Simulation summary

With DFT-HSE06, we obtain for Ag4TeSe [P21] (remark: doubtful: it includes the strain energy of another functional's geometry) an excess enthalpy over a mechanical mixture of P212121 Ag2Te and P212121 Ag2Se of 2.896 meV per atom.